Computed values

| compound | symmetry | case | functional | D(E) averaged from about 0.4 eV below to about 0.4 eV above EF [states/eV per atom] |
|---|---|---|---|---|
| Mo2 Nb1 V1 | No. 225 | neutral Va_Nb defect, 32-atom host supercell | DFT-r2SCAN | 0.787 |
| Ag1 Al3 Sc4 | No. 47 | neutral Ag_Al defect (site 1 of 2), 32-atom host supercell | DFT-r2SCAN | 0.664 |